Computed values

Crystal & Symmetry & System & Functional & Remark & Result \\
\hline
monoclinic HfO2 & P21/c & Ni on Hf's site, charge 0, spin 1, about C1 symmetry, nucleus: O with 1 Ni at 2.18 Å and 2 Hf at 2.21 to 2.25 Å, 2.18 Å from the atom with the most spin & PBEsol on HSE06 geometries & the ground state is unsure; not a gapped ground state in this method & isotropic part of the ¹⁷O hyperfine tensor -36.5 MHz; ¹⁷O dipolar hyperfine coupling T (A∥ = a$_{iso}$ + 2T) -38.3 MHz; ¹⁷O C$_Q$ -7.94 MHz; Voronoi spin population of the atom 0.718 electrons \\
single CuInP$_2$S$_6$-type layer of CuInP$_2$S$_6$ & - & at +4% biaxial strain, uniform polarization reversal at fixed lattice, starting with the dipole pointing up, s is the path length over all atoms & r2SCAN+rVV10 & not checked against measurements & height of the mobile cation above the layer's middle at s = 0.36 Å 1.14 Å; height of the mobile cation above the layer's middle at s = 0.79 Å 0.78 Å; height of the mobile cation above the layer's middle at s = 1.22 Å 0.48 Å; height of the mobile cation above the layer's middle at s = 1.55 Å 0.35 Å; height of the mobile cation above the layer's middle at s = 2.04 Å 0.18 Å; height of the mobile cation above the layer's middle at s = 2.34 Å 0.00 Å \\
Mo(110) (clean surface) & - & reaction Mo(NtBu)2(NMe2)2 → Mo(NtBu)2(NMe2)* + NMe2* (Mo(NtBu)2(NMe2)2 = bis(tert-butylimido)bis(dimethylamido)molybdenum) at a full inhibitor layer of 3-hexyne (bound by hexyne → C6H9* + ½ H2; 3.3 per nm²), less one molecule per cell,, 1.54 nm² cell & r2SCAN+rVV10 & not checked against measurements; from a constrained structure, not a true saddle & transition-state level, with the zero of energy at the separated reactants 1.79 eV; energy barrier with respect to the adsorbed state 2.73 eV; ΔE$_{TS}$ = E$_{TS}$(with inhibitor) − E$_{TS}$(without inhibitor), best site on each surface 6.45 eV \\
zinc-blende InP & F$\bar{4}$3m & potassium in an interstitial position (K$_{i}$) & r2SCAN+rVV10 & - & Bader charge of the K atom in charge state +1 0.64 e \\
polar orthorhombic (Pca21) ZrO2 with Ce on 12.5% of the cation sites, with the dopants filling adjacent cation planes in turn, normal to the polar phase's c axis & - & stress-free, Zr28Ce4O64 cell & r2SCAN & - & mean static dielectric constant at fixed strain 29.5; static dielectric tensor component ε$_{11}$ at fixed strain, with 1 along the long axis a 24.1; ε$_{22}$^S (static) 30.3; static relative permittivity ε$_r$ along the polar c-axis at constant strain 34.1 \\
the gas-phase ligand exchange WOCl4 + Al(N(CH3)2)3 → WO(N(CH3)2)Cl3 + Al(N(CH3)2)2Cl & - & - & r2SCAN-D4//ωB97X-D3(BJ) & not checked against measurements & singlet TS enthalpy at 298 K with respect to the isolated reactants (step 2 of 2) -100.3 kJ/mol \\
alpha-Al2O3 & R-3c & interstitial Mn & r2SCAN & this charge state isn't settled & r$_{min}$(Mn–O), charge state q = 0 2.06 Å \\
H-terminated Si(111) (one H per surface Si atom) & - & gain peak (mostly the antisymmetric C-H stretch of CH3 bonded to Si) in the infrared difference spectrum (after less before, reacting groups only, field normal to the surface, 20 cm-1 line width) of the step Si-H* + SiMe3(NMe2) → Si-SiMe3* + HNMe2, 1.2 nm² cell & r2SCAN+rVV10 & not checked against measurements; this method's intensities are noisy on Si and Ge, and weak ones by twofold or more; the product may have lower forms & IR band strength gained per cell, quoted for a single line with the same peak height 17 km/mol \\